DFT results

WC gives Si2S3O (C2) (+3% biaxial strain in the (010) plane, other dimensions held) a theoretical VBM–CBM gap of 3.26 eV.

LDA predicts that Al4HfZrN4 (#10) has a theoretical VBM–CBM gap of 0.00 eV.